Calculated properties

Si2CO6 (C2), -1.2% uniaxial strain along [010]
functional: GW (G0W0@PBE)
calculated band gap: 9.4 eV